Calculated properties

At the r2SCAN level, CoNd₂S (Cmcm) shows a shear modulus of 38 GPa and a Young's modulus of 96 GPa.